DFT results

Compound  Space group  System  Functional  Result  lab value
MoRuGe₂ (100) surface  P2₁  thickness t = 14.7 Å  DFT (LDA)  theoretical energy gap 0.00 eV  -
theta-alumina (100) surface  -  thickness t = 11.6 Å  revPBE  CBM depth below vacuum 2.43 eV  Al2O3 (amorphous): electron affinity 3 eV